formula, space group, method, "abs. cross section per particle volume (small sphere in water, 400–700 nm) [μm²/μm³]", "abs. cross section per particle volume (small sphere in water, 700–1350 nm) [μm²/μm³]"
Al3Mg2Ru, #194, r2SCAN meta-GGA, 14, 5.1